DFT results

Calculations on Ag replacing Ir in TiIr2Al (I4/mmm, No. 139) (1-in-16 replacement) with r2SCAN yield an a-axis lattice constant of 4.114 Å, a mean dopant–neighbour distance over the 12 closest atoms of 2.777 Å and a relative variation of the volume per atom of 0.844 %.
Calculations on P replacing As in CaMgAsO4F (C2/c, No. 15) (1-in-4 replacement) with HSE06 yield an a-axis lattice constant of 6.680 Å, a b-axis lattice constant of 8.895 Å, a unit cell dimension c of 7.081 Å, a mean dopant–neighbour distance over the 4 closest atoms of 1.547 Å and a relative variation of the volume per atom of -1.591 %.